Computed values

When tetragonal ordered CaYTe₀.₅Se₁.₅ (#139) is calculated with r2SCAN, the G-modulus is 39 GPa and the modulus of elasticity in tension is 97 GPa. We ran r²SCAN+rVV10 on BaPdO3 (P63/mmc) and found that its G-modulus is 62 GPa and its modulus of elasticity in tension is 159 GPa. When AgCuZnGaS4 (I-4) is calculated with r²SCAN+rVV10, the G-modulus is 23 GPa and the modulus of elasticity in tension is 62 GPa. We ran PBEsol on TiWC2 (P63/mmc) and found that its G-modulus is 233 GPa and its modulus of elasticity in tension is 569 GPa. We ran r²SCAN+rVV10 on Mo2AsTe4 (R-3m) and found that its G-modulus is 27 GPa and its modulus of elasticity in tension is 66 GPa. When cubic RhPdP (#216) is calculated with PBEsol, the G-modulus is 54 GPa and the modulus of elasticity in tension is 150 GPa. We ran r2SCAN on triclinic WSb₂O₆ (#2) and found that its G-modulus is 35 GPa and its modulus of elasticity in tension is 87 GPa. We ran r2SCAN on orthorhombic Ta₃Ge (#62) and found that its G-modulus is 96 GPa and its modulus of elasticity in tension is 249 GPa. When trigonal YAlN₂ (#152) is calculated with r2SCAN, the G-modulus is 90 GPa and the modulus of elasticity in tension is 229 GPa. When MgZr2H6 (R-3m) is calculated with PBEsol, the G-modulus is 61 GPa and the modulus of elasticity in tension is 153 GPa. We ran r2SCAN on orthorhombic TaPt₃ (#59) and found that its G-modulus is 97 GPa and its modulus of elasticity in tension is 261 GPa. We ran r²SCAN+rVV10 on hexagonal Mg₂InSbTe₂ (#186) and found that its G-modulus is 16 GPa and its modulus of elasticity in tension is 42 GPa.